Calculated properties

Task: estimate the rVV10 result for tetragonal FeO₄ (iron oxide) [No. 121] (at 6 GPa) (remark: without LO-TO splitting).
Answer: highest optical phonon frequency at Γ 946 cm^-1